{"compound": "anatase TiO2", "space_group": "I41/amd", "system": "Cu on Ti's site, charge 0, spin 3/2, about C2v symmetry, nucleus: Ti with 6 O at 1.88 to 1.98 Å, 3.75 Å from the atom with the most spin, mean of 2 alike", "method": "DD-PBE0 on HSE06 geometries", "remark": "hardly checked against measurements for such a metal; a lower, rearranged state exists", "isotropic HFCC of titanium-47 [MHz]": -1.36, "axial component of the ⁴⁷Ti hyperfine tensor, (A∥ − a_iso)/2 [MHz]": -0.37}
{"compound": "monoclinic HfO2", "space_group": "P21/c", "system": "Ti on Hf's site, charge +1, spin 1/2, about C1 symmetry, nucleus: Ti with 7 O at 1.88 to 2.24 Å, part of the defect, 2.07 Å from the atom with the most spin", "method": "PBEsol on HSE06 geometries", "remark": "transition-metal guests' couplings missed their lab check; much of the isotropic part may be the PAW potential's error; the orbital term is left out, and may be large", "isotropic HFCC of titanium-47 [MHz]": 2.01}